DFT results

| Crystal | Space group | Functional | Remark | Formation energy [eV/atom] |
|---|---|---|---|---|
| Ge2BiSbTe5 | Cm | vdW-DF2 | - | -0.10 |
| hexagonal CuCNTe | P6_3mc | vdW-DF2 | - | 0.19 |
| tetragonal ZrAuCd2 | P4/mmm | r2SCAN meta-GGA | - | -0.23 |
| monoclinic molybdenum tetraphosphide | C2/c | TM | - | -0.35 |
| orthorhombic CsCuCdS2 | Cmme | DFT-LDA | doubtful: it includes the strain energy of another functional's geometry | -0.77 |
| Y3Ag2AuCu3In3 | Imm2 | r2SCAN meta-GGA | - | -0.43 |
| NbV3C4 | Pmmm | DFT (PBEsol) | - | -0.51 |
| Lu2Si2Se7 | C2/m | MACE-MPA-0 (machine-learned potential) | - | -0.87 |
| CdHg2ZnTeS3 | Cm | DFT (PBEsol) | - | -0.35 |
| orthorhombic ordered Ga0.2Al0.8As0.8Sb0.2 | Imm2 | DFT (PBEsol) | - | -0.33 |
| SrCa3Rh6Zn2 | R3m | r2SCAN meta-GGA | - | -0.46 |
| orthorhombic ordered VMo0.25W0.75 | Fmmm | SevenNet-0 (machine-learned potential) | - | -0.14 |